Calculated properties

Task: estimate the full matrix elements in PBEsol, on HSE06's bands result for Ba2P7Br in P21/m.
Answer: electron mobility from full matrix elements 18 cm²/(V s) and hole mobility from full matrix elements 12 cm²/(V s)

Q: What does Boltzmann equation in the hybrid HSE06 give for Ca$_{2}$V$_{3}$O$_{8}$ in #12?
A: The share of the lattice thermal conductivity that is tunnelling between modes at 300 K by the Boltzmann equation in HSE06 is 12.45 % and the mean width of the phonons, as a share of their frequency, at 300 K by the Boltzmann equation in HSE06 is 4.16 %.

Task: estimate the r²SCANh result for Li$_{3}$La$_{5}$Ti$_{6}$Nb$_{2}$O$_{26}$ in #3.
Answer: volume 12.3 Å³/atom

Task: estimate the r²SCAN+rVV10 with independent particles and HSE06's gap result for α-Zn2V2O7 in C2/c (gap: HSE06, wavelength: 589, thickness: 500).
Answer: spread of the onset of absorption between polarisations 0.10 eV, absorption coefficient at 589 nm 0.00 per μm, limiting solar efficiency of a film 500 nm thick 0.0 %, electronic permittivity by independent particles 4.29 and Abbe number 20.0

Task: estimate the r2SCAN result for Cu$_{2}$InBS$_{4}$ in #82.
Answer: lattice thermal conductivity in its best direction at 300 K by the Boltzmann equation in r2SCAN 4.34 W/(m K)

Q: What does r2SCAN give for Hf2ZrC2 in C2/m?
A: The bulk modulus is 174 GPa.

Task: estimate the r²SCAN+rVV10 result for As$_{16}$S$_{17}$(101) in #3.
Answer: surface energy 0.17 J/m2

Q: What does DD-r²SCANH with spin-orbit coupling give for silver sulfide (Ag$_{2}$S) in #63?
A: The computed band gap is 1.75 eV.
Experiment gives Ag2S (low-temperature monoclinic, P21/c) a band gap of 1.0 eV (298 K).

Task: estimate the HSE06 result for CuCo4GaSe8 in F-43m.
Answer: lattice thermal conductivity along a at 300 K by the Boltzmann equation in HSE06 13.77 W/(m K), lattice thermal conductivity along b at 300 K by the Boltzmann equation in HSE06 13.77 W/(m K), lattice thermal conductivity along c at 300 K by the Boltzmann equation in HSE06 13.77 W/(m K), free path beyond which half of the heat is carried at 300 K by the Boltzmann equation in HSE06 154.5 nm, mean lattice thermal conductivity with one isotope of each element at 300 K by the Boltzmann equation in HSE06 14.03 W/(m K) and share of the heat-carrying phonons' scattering that is by four-phonon collisions at 300 K by the Boltzmann equation in HSE06 4.2 %

Q: What does r2SCAN give for Th$_{7}$Ir$_{3}$ in #186?
A: The formation energy is -0.71 eV/atom.

Task: estimate the r2SCAN result for CuInSnSe4 in Imma.
Answer: magnetic moment 0.00 μB/atom

Q: What does HSE06 give for monoclinic yttrium oxide in #12?
A: The computed band gap is 5.61 eV.
When Y2O3 (cubic, Ia-3) is measured, the band gap is 5.6 eV.

Task: estimate the r²SCAN+rVV10 result for AgHg$_{2}$AlSe$_{4}$ in #121.
Answer: volume 26.6 Å³/atom

Task: estimate the HSE06 result for MgMnZr$_{2}$O$_{6}$ in #146.
Answer: computed band gap 4.59 eV

Task: estimate the DD-r²SCANH with spin-orbit coupling result for lanthanum zirconate (La$_{2}$Zr$_{2}$O$_{7}$) in #227.
Answer: excess of the least direct gap over the band gap by DD-r2SCANH 0.00 eV

Q: What does r2SCAN give for CuBS$_{2}$ in #122 (temperature: 600, carriers: electrons, doping: 19)?
A: The ratio of the best axis's peak power factor with electrons at 600 K by AMSET to the worst axis's at that doping is 1.2, the peak figure of merit with electrons at 600 K for an assumed lattice is 0.62, the electrons' deformation potential is 3.3 eV, the electronic permittivity, as AMSET was given it is 7.8, the static permittivity, as AMSET was given it is 9.1 and the polar phonon's effective energy is 65 meV.

Q: What does r²SCAN, for the best-conducting or the mean polarisation give for Fe9Co7 in Pm-3m (remark: above a zero of ε1 at 2.15 eV that is too damped to count)?
A: The energy of the lowest plasmon for the best-conducting or the mean polarisation is 8.92 eV.

Q: What does r²SCAN+rVV10 give for Sc$_{2}$O in #141?
A: The formation energy is -2.19 eV/atom.

Q: What does r2SCAN give for YIr2Ga2 in P4/nmm?
A: The volume is 17.9 Å³/atom.

Q: What does r2SCAN give for YRhGe2 in Cmcm?
A: The formation energy is -0.84 eV/atom.

Q: What does strained cells' stresses (r²SCAN) give for MgHg$_{2}$Se$_{3}$ in #44 (temperature: 900, bands: hse06, carriers: electrons, doping: 19)?
A: The longitudinal modulus, as AMSET was given it is 69 GPa.

Q: What does r2SCAN give for AlB2-type manganese diboride(11$\bar{2}$2)?
A: The work function is 4.82 eV.
When MnB2 (P6/mmm) is measured, the work function is 4.14 eV (probably effective work function, thermionic emission).

Task: estimate the r2SCAN result for TiVS3 in R-3.
Answer: largest atomic moment 2.01 μB, magnetisation 0.00 T and lead of parallel spins over the best other order -49 meV per magnetic atom

Task: estimate the r2SCAN result for LaAuO$_{2}$ in #194.
Answer: density 7.88 g/cm³, energy above competing phases 62 meV/atom and cohesive energy 5.63 eV/atom

Task: estimate the DD-RSH-CAM with spin-orbit coupling result for sodium ditungstate (Na$_{2}$W$_{2}$O$_{7}$) in #2.
Answer: computed excess of the least direct gap over the band gap by DD-RSH-CAM 0.04 eV

Task: estimate the r2SCAN result for La$_{2}$CuIrO$_{6}$ in #14.
Answer: formation energy -2.30 eV/atom

Q: What does Meep, on r²SCAN+U give for VMo2O6 in P42/mnm (gap: HSE06, wavelength: 193, period: 100, width: 30, height: 250)?
A: The wire-grid transmittance at 193 nm is 12 %.

Q: What does r2SCAN give for sudburyite (palladium antimonide) in #194?
A: The bulk modulus is 115 GPa.

Q: What does r2SCAN give for AgCuCdSiSe$_{4}$ in #7?
A: The volume is 24.0 Å³/atom.

Q: What does r2SCAN give for InZr$_{4}$N$_{3}$ in #194?
A: The density is 7.36 g/cm³, the energy above competing phases is -3 meV/atom, the cohesive energy is 6.52 eV/atom and the states at Fermi level is 0.25 per eV per atom.

Task: estimate the r²SCAN+rVV10 result for CaB$_{2}$C$_{6}$ in #42.
Answer: lattice thermal conductivity in its best direction at 300 K by the Boltzmann equation in r2SCAN 79.88 W/(m K) and rise in the lattice thermal conductivity in r2SCAN with dispersion forces at 300 K with one isotope of each element 12.49 %

Q: What does r2SCAN give for Ca$_{4}$OF$_{6}$ in #137?
A: The lattice thermal conductivity along a at 300 K by the Boltzmann equation in r2SCAN is 5.83 W/(m K), the lattice thermal conductivity along b at 300 K by the Boltzmann equation in r2SCAN is 5.83 W/(m K), the lattice thermal conductivity along c at 300 K by the Boltzmann equation in r2SCAN is 5.69 W/(m K), the free path beyond which half of the heat is carried at 300 K by the Boltzmann equation in r2SCAN is 19.4 nm, the mean lattice thermal conductivity with one isotope of each element at 300 K by the Boltzmann equation in r2SCAN is 5.82 W/(m K) and the share of the heat-carrying phonons' scattering that is by four-phonon collisions at 300 K by the Boltzmann equation in r2SCAN is 8.8 %.